First-principles data

ordered CsGaBr<sub>1.5</sub>Cl<sub>1.5</sub> (1 1 0) surface in Fmm2, no. 42, thickness t = 15.0 Å by DFT (LDA) -> calculated minimum direct energy gap 1.127 eV
rock-salt NaCl in Fm-3m by r2SCAN+rVV10 -> calculated largest energy gap near the Fermi level 5.957 eV, calculated highest occupied to lowest unoccupied eigenvalue gap 5.957 eV [observed: band gap = 8.8 eV (cubic)]